Computed values

gaseous IrF2Cl2, name: dichlorodifluoroiridium | G0W0@ωB97X-D3(BJ)//ωB97X-D3(BJ) (remark: not checked against measurements) | vertical ionization energy from occupied level 7 (counted from the HOMO, degenerate levels as one): 12.6 eV | vertical ionization energy from occupied level 8 (counted from the HOMO, degenerate levels as one): 13.0 eV | vertical ionization energy from occupied level 9 (counted from the HOMO, degenerate levels as one): 13.1 eV | vertical ionization energy from occupied level 10 (counted from the HOMO, degenerate levels as one): 13.3 eV | vertical ionization energy from occupied level 11 (counted from the HOMO, degenerate levels as one): 13.4 eV | vertical ionization energy from occupied level 12 (counted from the HOMO, degenerate levels as one): 14.8 eV
a 5-atom Re cluster on monolayer 1T-PtSe2, lowest form found, unreacted with the surface | PBEsol (remark: the same calculation in r2SCAN+rVV10 missed its lab check; rests on an intact structure that is metastable against reacting with the surface) | −E_form per atom of the adsorbed cluster, relative to isolated adatoms (positive = stable): 2.53 eV | formation energy per metal atom (reference: bulk metal): 3.25 eV | mean adsorption energy per atom relative to free atoms (positive = exothermic): 5.54 eV | binding energy relative to separate adsorbed clusters of 3 and 2 atoms (positive if bound): 5.02 eV
hydroxylated monoclinic ZrO2(001), with 7.5 bridging OH per nm², reaction O-H* + InMe3 → O-InMe2* + CH4 (first ligand exchange), 1.07 nm² cell | HSE06-D3(BJ)//r²SCAN+rVV10 | theoretical thin-slab band gap including surface states before the reaction: 5.52 eV | pre-reaction HOMO level of the slab relative to E_vac: -7.86 eV | slab LUMO energy relative to vacuum before the reaction step: -2.35 eV | theoretical HOMO–LUMO gap of the thin slab at the TS (including surface states): 4.52 eV | theoretical thin-slab E_g including surface states after reaction and desorption of any gaseous byproduct: 4.83 eV | E_HOMO (slab, vs. vacuum, after reaction, any gas product removed): -6.95 eV
amorphous indium gallium zinc oxide with an atomic ratio of In:Ga:Zn = 2:3:1, H atom (neighbours In at 1.97 Å (which has 3 O), In at 2.07 Å (5 O); nearest O at 2.40 and 2.69 Å) at an O vacancy with one H 2.3 Å away (charge 0; as H on metal; the missing O was bonded to 2 In and 1 Ga; the metals nearest to the vacant site are Ga at 1.7 Å, In at 1.8 Å, In at 2.5 Å, Ga at 2.9 Å and Zn at 3.1 Å) | r2SCAN (remark: not checked against measurements; a learned potential made the glass; this form is never the stable one in HSE06) | one-third of the trace of the ¹H hyperfine tensor: 368 MHz | smallest-magnitude principal value of the ¹H hyperfine tensor: 364 MHz | principal ¹H hyperfine coupling constant of intermediate magnitude: 365 MHz | largest-magnitude eigenvalue of the ¹H hyperfine matrix: 376 MHz
low-cristobalite SiO2(101) (single-silanol coverage: 4.9 nm⁻²), band of the scissor of NH2 bonded to N (one mode per cell) at the reacting site after the step O-MoCl4* + N2H4 → O-MoCl3(NHNH2)* + HCl (earlier: MoCl5 binds at O-H and loses Cl as HCl), 1.6 nm² cell | r²SCAN+rVV10 (remark: not checked against measurements; the product may have lower forms) | IR band intensity per simulation cell (electric field along the surface normal): 6.6 km/mol
Al adatom on free-standing single-layer 1H-MoS2 containing three empty S columns about one ring, where it lands | r²SCAN+rVV10 | shortest Al–S interatomic distance: 2.49 angstrom
diamond (C), Ti_C, charge +1, spin 1/2, about C1 symmetry, nucleus: C with 4 C at 1.52 to 1.55 Å, 3.86 Å from the atom with the most spin, the lower in isotropic coupling's size of 2 such | HSE06 | principal ¹³C hyperfine coupling constant of smallest magnitude: 10.8 MHz | A(¹³C) principal value (second largest in magnitude): 10.9 MHz | ¹³C hyperfine principal value A_zz (largest in magnitude): 23.4 MHz | core-polarization contribution to the ¹³C isotropic hyperfine coupling constant: -4.15 MHz
gas-phase abstraction Co(EtCp)2 + H → Co(cyclo[C(CHCH3)CHCHCHCH])(EtCp) + H2 | r²SCAN-D4//ωB97X-D3(BJ) (remark: the same calculation in ωB97M-V missed its lab check on transition metals' reaction enthalpies) | H(products) − H(reactants) at 298 K: -78.7 kJ/mol
bare β-Si3N4(10-10), Al atom (in CH3Al; bonded to C, and to 3 N of the surface) of reacted AlMe3 (split into CH3Al (on N) and 2 × CH3 (on Si)), coverage 0.76 per nm² | r²SCAN ΔSCF on r²SCAN+rVV10 geometries (remark: not checked against measurements; other products may be lower) | ΔBE(Al 2p3/2) vs. Al bonded to 3 C in AlMe3(g): 0.27 eV | initial-state term of the Al 2p3/2 BE shift, ref. Al bonded to 3 C in gaseous AlMe3: 1.76 eV | screening contribution to the Al 2p3/2 binding-energy shift relative to gas-phase TMA (Al bonded to 3 C): -1.49 eV
unmodified aluminum (111), ordered monolayer of the sulfonic acid C6H6O3S (R-SO3H → RSO3* + ½ H2, R = phenyl) | rev-vdW-DF2 (remark: this kind of calculation missed its lab check) | packing density with the lowest energy per molecule among 3.63, 4.15 and 4.84: 4.15 molecules/nm²
monoclinic Ga2O3, Os_Ga, on the Ga site with 6 O neighbours at a mean 2.00 Å, net spin 2 μB at charge +1 and 1 μB at charge 0 | DD-r²SCAN | trap level E_t − E_v (+/0): 4.06 eV | trap depth E_c − E_t (+/0): 1.48 eV
wurtzite AlN (P63mc), Ca on Al's site next to Zr on Al's site, charge -1, spin 1/2, about Cs symmetry, nucleus: Al with 4 N at 1.89 to 1.90 Å, 5.29 Å from the atom with the most spin | HSE06 (remark: the isotropic part lacks core polarization) | aluminum-27 A-tensor principal value closest to zero: 6.59 MHz | intermediate-magnitude principal value of the ²⁷Al hyperfine tensor: 6.64 MHz | ²⁷Al principal hyperfine constant A_ii (largest in magnitude): 7.83 MHz
single Nb adatom on one-layer WSe2 | HSE06+D3(BJ)//r²SCAN+rVV10 (remark: the same calculation in r2SCAN+rVV10 missed its lab check on metal adatoms; the adatom is metastable, as it's lower once it enters or rearranges the surface) | adatom adsorption energy, E_ads = E(slab+atom) − E(slab) − E(atom): -1.930 eV
one additional O atom incorporated in an amorphous Ru46W28N26 matrix, mean over cells, no tunneling | r²SCAN + harmonic transition-state theory (remark: not checked against measurements; the glass itself settled at a site, which makes this unsure; a most stable site has a host atom moved to another place, and a lower one may have been missed; leaves out a cell with no converged saddle; for H in metallic glasses such barriers are mostly above the measured ones; a learned potential made the glass; may be off by several orders of magnitude) | log10 of the diffusion coefficient in m²/s at 25 °C: -42.4 | log10 of the diffusion coefficient in m²/s at 100 °C: -35.2 | log10 of the diffusion coefficient in m²/s at 400 °C: -22.6
Co(0001) (clean surface), surface Co atom (bonded to 9 Co, and to S of the adsorbate; 0.1 Å above the adsorbate-free surface's top heavy atom; one of 3 alike) beside reacted SF4 (split into F2S (on Co) and 2 × F (on Co)), coverage 1.19 per nm² | r²SCAN+rVV10 (remark: other products may be lower) | smallest bonded Co–Co distance: 2.37 angstrom | longest Co-Co bond distance: 2.58 angstrom | Co(surface)-S(adsorbate) bond distance: 2.07 angstrom
PtF6 + BCl3 → PtClF5 + BCl2F (gas-phase ligand exchange) | transition-state theory with Eckart tunneling on r²SCAN-D4//ωB97X-D3(BJ) (remark: not checked against measurements; in ωB97M-V at 300 °C it's limited by collisions, so only an upper bound; overstated, as the saddle lies below the reactants; strong spin-orbit coupling is left out) | log10 k_HPL at 100 °C (k in cm³/molecule/s): -12.9 | log10 k_HPL at 200 °C (k in cm³/molecule/s): -12.8 | log10 k_HPL at 300 °C (k in cm³/molecule/s): -12.8 | log10 k_HPL at 400 °C (k in cm³/molecule/s): -12.8
layer of (001)-oriented m-HfO2 with an amorphous SiO2 underlayer, Si atom (bonded to 1 H at 1.46 Å and 3 O at 1.60 to 1.66 Å; bonded to the added H; 1.4 Å into the amorphous SiO2 from the interface) at interstitial H (charge -1; 1.5 Å into the amorphous SiO2 from the interface) in a stack | HSE06 (remark: one small model of the interface; atoms move off their sites) | IAO partial charge on Si in the ground state: 1.55 e
diamond cubic Si (Fd-3m), Sb on Si's site next to Te on Si's site, net spin 1 μB at charge +2 and 0 μB at charge +1 | HISS (remark: it has rearranged away from the named sites; the pair isn't bound at some charges; one vibration describes it poorly; such values missed their lab check) | Huang–Rhys factor S for relaxation in charge state +2 from the geometry of charge state +1: 72 | effective harmonic phonon energy of the q = +2 potential energy curve in the +2/+1 configuration coordinate diagram: 8 meV | Huang–Rhys factor S for relaxation in charge state +1 from the geometry of charge state +2: 33 | effective harmonic phonon energy of the q = +1 potential energy curve in the +2/+1 configuration coordinate diagram: 10 meV
4H-CSi (P63mc, No. 186), Mg-on-Si substitution adjacent to a vanadium-on-Si substitution, 4H polytype, charge -1, on the Si site with 4 C at 1.88 to 1.89 Å and the Si site with 4 C at 1.89 to 1.90 Å, atom: V with 4 C at 1.82 to 1.96 Å, part of the defect | r²SCAN ΔSCF (remark: such values missed their lab check, which had only other elements) | initial-state V 2p CLS vs. substitutional vanadium (V, not a vacancy) on the Si site in charge state +1: -1.17 eV
fluorinated monoclinic HfO2(001), with 7.6 bridging F per nm², then modified (added HF: 0.9 per nm²), recoil ejection of HfF3 from the surface, kick along the outward normal to the group HfF3 as a whole with ligands that it shared with its neighbours, which has 4 Hf-O and 2 F-Hf bonds to the surface and whose Hf lies 1.74 Å below the highest atom, 1.06 nm² cell at 0 K | r²SCAN molecular dynamics (remark: not checked against measurements; may be off, as the trajectory didn't conserve energy well; it passes close to another atom; the threshold for a recoil of one of its atoms alone could be quite different) | critical recoil energy for the Hf to be ejected as HfF3(OH): 11.6 eV
amorphous indium gallium zinc oxide with an atomic ratio of In:Ga:Zn = 3:1:2, H atom (of a hydroxyl; nearest O at 0.979 and 2.03 Å; its O has In at 2.25 Å (which has 5 O), In at 2.27 Å (5 O), In at 2.51 Å (7 O)) at interstitial H (charge +1; as a hydroxyl; nearest metals Zn at 2.5 Å, In at 2.5 Å, In at 2.8 Å, In at 2.9 Å and Ga at 2.9 Å) | HSE06 on r²SCAN geometries (remark: such values missed their lab check, which had only other elements; a learned potential made the glass) | C_Q (e²qQ/h) of ²H: 0.260 MHz | electric-field-gradient (EFG) asymmetry η: 0.05
SiO2/Si0.75Ge0.25(001) strained to Si, Si dangling bond (backed by two Si and one Ge, a centre of the Pb family) with added SH near the interface, 0.9 Å into the Si0.75Ge0.25 from interface 1 | r2SCAN (remark: one site in one model; the site was built around H, so may be tight; a lower structure may be missing; its depth differs with its charge; not checked against measurements) | SH-radical binding energy (bound if >0), q = 0 before and after binding: 3.01 eV | binding energy (bound if positive) w.r.t. the free SH radical, p-type limit with E_F at the VBM of Si0.75Ge0.25: 3.01 eV | SH-radical binding energy, positive if bound, Fermi level at the gap center of Si0.75Ge0.25: 3.01 eV | binding energy relative to the gas-phase SH radical (positive when bound), Fermi energy at the CBM of Si0.75Ge0.25: 2.78 eV
TaN–monoclinic HfO2–TaN junction with all three layers (001)-oriented, O atom (bonded to 4 Hf at 2.12 to 2.21 Å; 2.6 Å from the defect's centre; 4.6 Å into the monoclinic HfO2(001) from the electrode's outer plane) at an O vacancy (2.0 Å into the monoclinic HfO2(001) from the electrode's outer plane) in a stack | PBEsol ΔSCF on r²SCAN geometries (remark: atoms' shifts narrowly missed their lab check; one small model of the interface; the stack has a lower, rebuilt form; atoms move off their sites; the oxide's binding energies are probably too high) | Fermi-level-referenced O 1s binding energy (calibrated with one measured line): 532.27 eV
SnS-type monolayer Si2STe with Si and S in the upper half and Si and Te in the lower half, uniform polarization reversal at fixed lattice, at the transition state | r²SCAN+rVV10 (remark: not checked against measurements) | shortest silicon–sulfur distance for 5-coordinate silicon: 2.18 angstrom | longest Si–S bond length (5-fold coordinated Si): 3.49 angstrom | shortest silicon–tellurium distance for 5-coordinate silicon: 2.66 angstrom | longest Si–Te bond length (5-fold coordinated Si): 3.27 angstrom
A-La2O3, Cr_La, net spin 5 μB at charge -2 and 4 μB at charge -3 | HISS (remark: one charge is never the lowest (negative U); the spin is unsure; it has rearranged away from the named sites; such values missed their lab check) | structural relaxation energy of the q = -2 state from the atomic positions of the q = -3 state: 0.95 eV | Huang–Rhys factor S for relaxation in charge state -2 from the geometry of charge state -3: 52 | effective harmonic phonon energy of the q = -2 potential energy curve in the -2/-3 configuration coordinate diagram: 14 meV | effective harmonic phonon energy of the q = -3 potential energy curve in the -2/-3 configuration coordinate diagram: 15 meV
Si0.5Ge0.5(100)-(2×1) with one F per dimer atom, etch step (*Ge)GeF3 + HF(g) → *GeH + GeF4(g) (HF breaking the last Ge-Ge back bond; once the site has reacted with 2 F2), 1.22 nm² cell | transition-state theory on RPBE//r²SCAN+rVV10 (remark: r2SCAN+rVV10 missed its lab check on barriers; one random arrangement of the alloy) | log10 of the rate in s⁻¹ at which a free site reacts over the barrier with the gas at 1 Torr, 25 °C: -30.2 | log10 of the rate in s⁻¹ at which a free site reacts over the barrier with the gas at 1 Torr, 250 °C: -16.2 | log10 of the rate in s⁻¹ at which a free site reacts over the barrier with the gas at 1 Torr, 600 °C: -8.7
fluorinated rutile SnO2(110) (9.3 F/nm²), reaction Sn* + 4 F* + 4 CH3OH(g) → Sn vacancy + Sn(OCH3)4(g) + 4 HF(g) at a top Sn atom (originally bonded to 5 O and 1 F), 1.29 nm² cell | rev-vdW-DF2//r²SCAN+rVV10 (remark: r2SCAN+rVV10 missed its lab check on which materials etch; sensitive to the slab's thickness) | ΔE_rxn per atom removed (overall reaction): 5.80 eV
the aqueous cleavage of the Si-C bond of Si(OH)3-CH3 (a cluster model of a low-k organosilicate) by acid hydrolysis with H3O⁺, 4 further explicit waters, etchant at 1 mol/L, an alternative to the lowest path found, direct path with no adduct | LC-ωPBE-D3(BJ)/SMD//B3LYP-D4 (remark: this method missed its lab check; probably too high, as the hydronium must stay beside the bond) | activation free energy at 25 °C (largest rise from the reactants or any earlier minimum): 176.1 kJ/mol
Ag(111) (clean surface), surface Ag atom (bonded to H and 9 Ag; 0.1 Å above the adsorbate-free surface's top heavy atom; one of 2 alike) beside the adsorbed product of the step N2H4 → NHNH2* + H* (N2H4 dissociates at a bond to H), coverage 0.87 per nm² | r²SCAN on r²SCAN+rVV10 geometries (remark: the product may have lower forms) | Bader effective charge of silver in the ground state: 0.06 e | Bader charge of Ag with the core hole (hole charge included): 0.47 e
Cd_BV_N centre in freestanding single-layer hexagonal BN | dielectric-dependent range-separated hybrid r²SCAN (remark: the electrons may not be bound; such values missed their lab check) | trap level E_t − E_v (-/2-): 7.93 eV | ε(-1/-2) vs. vacuum: 0.09 eV
a bilayer of H-MoSeTe (Se-Mo-Te from the bottom) on H-MoSeTe (Te-Mo-Se from the bottom) sliding from AbA BcB to AbA CaC stacking, sites lettered from the bottom, anions in capitals | optB86b-vdW (remark: not checked against measurements; sensitive to the choice of valence shells) | interlayer binding energy per unit area: 25.54 meV/Å^2 | sliding energy barrier: 20.12 meV per unit cell | barrier height per unit area along the sliding path: 2.004 meV/Å^2 | theoretical shear strength for interlayer slip: 516 MPa
atomic F on the Ni-terminated δ-Ni2Si(100) surface, axes b < a < c, 1.9 F atoms/nm², most stable site | rev-vdW-DF2 | height of the fluorine atom over the uppermost atoms of the pristine surface: 1.15 angstrom | shortest F–Si distance: 1.67 angstrom | AIM atomic charge q_F: -0.84 e